We ran PBEsol on Al_Co in monoclinic CaCoGa₄ intermetallic in P2₁/m, #11 (1 out of 4) and found that its D(E) averaged from about 0.4 eV below to about 0.4 eV above EF is 0.418 states/eV per atom.
We ran r2SCAN on a slab cut parallel to the (101) plane of CaCoSb₂ (calcium cobalt antimonide) (film thickness ~8 Å, plane indexed on the ordered lattice, Sn replacing the outermost Sb atoms) and found that its calculated bandgap energy is 0.00 eV.
We ran PBEsol on a slab cut parallel to the (010) plane of RuPdO₄ (ruthenium palladium oxide) (film thickness ca. 10 Å, Miller indices {110} in the underlying tetragonal lattice, N substitution at the outermost O positions) and found that its D(E) averaged from about 0.2 eV below to about 0.2 eV above EF is 0.485 states/eV per atom.
We ran PBEsol on the trigonal ordered GaP₀.₅Sb₀.₅(11-20) surface in P3m1, #156 (6.1 Å thick film) and found that its electron affinity (EA) is 4.59 eV.
We ran WC on a (1 1 0)-oriented surface of tetragonal La₄CuZn intermetallic in P4/mmm, #123 (10.5 Å thick film) and found that its D(E) averaged from about 0.2 eV below to about 0.2 eV above EF is 1.272 states/eV per atom.
When a sheet of TiMoReS6 is calculated with HSE06, the D(E) averaged from about 0.4 eV below to about 0.4 eV above EF is 0.115 states/eV per atom.
We ran SevenNet-0 (machine-learned potential) on trigonal AuAgCuIn intermetallic in P3m1, #156 and found that its E_f is 0.06 eV atom⁻¹.
When a (1 0 0)-oriented surface of monoclinic Hf₂Ta₃VC₆ (hafnium tantalum vanadium carbide) in C2/m, #12 (14.1 Å thick film) is calculated with HSE06, the work function is 3.36 eV.
We ran LDA on Ti substituting for Mo in MoAl5 in P6322 (1 in 6) and found that its D(E) averaged from about 0.4 eV below to about 0.4 eV above EF is 0.280 states/eV per atom.
We ran r2SCAN on triclinic K3 Pd4 Rb5 S4 Se4 in P1, #1 and found that its E_f is -1.06 eV atom⁻¹.
When Ti2InAl in P4/mmm is calculated with PBEsol, the compression modulus is 114 GPa.
When Ge substituting for As in In2Al2P3As in Fmm2 (1 in 4) is calculated with HSE06, the calculated largest spacing between adjacent energy levels near the Fermi level is 1.533 eV and the calculated E_gap (HOMO-LUMO) is 0.000 eV.
We ran r2SCAN on Oᵢ× in monoclinic H4 I2 O2 Sr1 in C2/m, #12 (27-atom cell, μi = μi(pure element)) and found that its defect formation enthalpy ΔHf is 0.57 eV.
When As_B× (site 3 of 4) in orthorhombic As1 B3 P2 in Pmm2, #25 (24-atom cell, μi = μi(pure element)) is calculated with PBEsol+D3 (remark: doubtful), the defect formation enthalpy ΔHf is 3.82 eV.
We ran PBEsol on IrPdCo2Si2 in P4mm and found that its compression modulus is 242 GPa.
We ran HSE06 on a (0 1 0)-oriented surface of monoclinic CaBiO₃ (calcium bismuth oxide) in P2₁/c, #14 (6.0 Å thick film) and found that its surface energy is 0.75 J/m2.
When Ag_Cu in tetragonal ScPd₂Cu intermetallic in P4/mmm, #123 (1 out of 8) is calculated with r2SCAN, the substitutional energy is 0.16 eV.
We ran HSE06+D3(BJ) on Lu_Sc in rhombohedral Cl1 H1 Sc1 in R-3m, #166 (1 out of 8) and found that its D(E) averaged from about 0.4 eV below to about 0.4 eV above EF is 0.173 states/eV per atom.
We ran LDA on a (11-20)-oriented surface of rhombohedral Au₂AgZn intermetallic in R-3m, #166 (4.3 Å thick film) and found that its work function is 4.52 eV.
When Y2O2BrI in P4mm is calculated with rVV10, the conduction-band effective mass is 0.51 m_e.
We ran HSEsol on the tetragonal ordered Sc₀.₅Al₀.₅N(1 0 1) surface in P4/nmm, #129 (11.5 Å thick film) and found that its calculated smallest direct gap is 0.945 eV.
We ran PBEsol on V_Sn× (site 4 of 4) in trigonal ordered Sn₀.₂₅Ge₀.₆₈₇₅Si₀.₀₆₂₅ in P3m1, #156 (48-atom simulation cell) (remark: doubtful: a label or description may not fit the structure that was computed) and found that its D(E) averaged from about 0.4 eV below to about 0.4 eV above EF is 0.165 states/eV per atom.
We ran PBEsol+D3(BJ) on monoclinic Au2 Ca1 Ge1 S2 Se2 in C2, #5 and found that its conduction-band effective mass is 0.34 m_e.
We ran PBEsol+D3(BJ) on monoclinic Ba1 Ca1 La1 Sr1 Te4 in P2/m, #10 and found that its D(E) averaged from about 0.4 eV below to about 0.4 eV above EF is 0.395 states/eV per atom.